an isolated pair of neutral Rh and Pd atoms, lowest electronic state found, relative to the separate atoms / scalar-relativistic ωB97M-V (remark: not checked against measurements) / pair interaction energy at an interatomic distance of 0.35 Å 8241.7 eV / pair interaction energy at an interatomic distance of 0.4 Å 5642.8 eV / pair interaction energy at an interatomic distance of 0.45 Å 4021.4 eV / pair interaction energy at an interatomic distance of 0.5 Å 2964.5 eV / pair interaction energy at an interatomic distance of 0.6 Å 1691.6 eV / pair interaction energy at an interatomic distance of 0.7 Å 976.0 eV
isolated neutral Na–Al diatomic system, lowest electronic state found, relative to the separate atoms / scalar-relativistic MP2 (remark: not checked against measurements) / pair interaction energy at an interatomic distance of 0.1 Å 10697.0 eV / pair interaction energy at an interatomic distance of 0.125 Å 7514.7 eV / pair interaction energy at an interatomic distance of 0.15 Å 5558.2 eV / pair interaction energy at an interatomic distance of 0.2 Å 3324.1 eV / pair interaction energy at an interatomic distance of 0.25 Å 2111.1 eV / pair interaction energy at an interatomic distance of 0.3 Å 1397.8 eV